Simulation summary

Crystal, System, Method, Change in net spin moment caused by a single vacancy [μ_B]
β-pentalithium aluminate, neutral Al monovacancy, DFT-r2SCAN, 3